Li2ZrN2 (lithium zirconium nitride) in #164 by r2SCAN => harmonic vibrational heat capacity per unit volume at 298 K calculated with r2SCAN 2.90 MJ/(m³·K)
CaF2 (calcium difluoride) in #225 by r2SCAN => harmonic vibrational heat capacity per unit volume at 298 K calculated with r2SCAN 2.69 MJ/(m³·K)
NaCl-type gadolinium mononitride by r2SCAN => harmonic vibrational heat capacity per unit volume at 298 K calculated with r2SCAN 2.33 MJ/(m³·K)
CuGaF6 in #148 by derived from harmonic phonons (r2SCAN, with PBEsol's Born charges) => harmonic vibrational heat capacity per unit volume at 298 K calculated with r2SCAN 3.03 MJ/(m³·K)
CaMg2N2 (calcium magnesium nitride) in #164 by r2SCAN => harmonic vibrational heat capacity per unit volume at 298 K calculated with r2SCAN 2.45 MJ/(m³·K)
3R-copper(I) aluminate by r2SCAN => harmonic vibrational heat capacity per unit volume at 298 K calculated with r2SCAN 2.93 MJ/(m³·K)
Ni(OH)2 (nickel dihydroxide) in #92 by derived from harmonic phonons (r2SCAN, with PBEsol+U's Born charges) => harmonic vibrational heat capacity per unit volume at 298 K calculated with r2SCAN 3.24 MJ/(m³·K)
NbO (niobium(II) oxide) in #221 by r2SCAN => harmonic vibrational heat capacity per unit volume at 298 K calculated with r2SCAN 2.65 MJ/(m³·K)
1T-Li2MnO2 by derived from harmonic phonons (r2SCAN, with PBE+U's Born charges) => harmonic vibrational heat capacity per unit volume at 298 K calculated with r2SCAN 3.44 MJ/(m³·K)
Li2ZnO2 in #164 by r2SCAN => harmonic vibrational heat capacity per unit volume at 298 K calculated with r2SCAN 3.58 MJ/(m³·K)
SrVHO2 in #123 by derived from harmonic phonons (r2SCAN, with PBE+U's Born charges) => harmonic vibrational heat capacity per unit volume at 298 K calculated with r2SCAN 2.58 MJ/(m³·K)